Q: What does HSE06 give for orthorhombic BiSbSe2S (Pnma, #62)?
A: The computed direct band gap is 1.50 eV.

Q: What does HSE06 give for tetragonal RbCaHF2 (P4/mmm, #123)?
A: The computed direct band gap is 6.14 eV.

Task: estimate the HSE06 result for trigonal Mg3P2 (P-3m1, #164).
Answer: computed direct band gap 2.62 eV
In experiments on Mg3P2 (Ia-3), the band gap is 1.6 eV (approximate value).

Task: estimate the HSE06 result for Tl4BaS3 (I4/mcm).
Answer: computed direct band gap 1.19 eV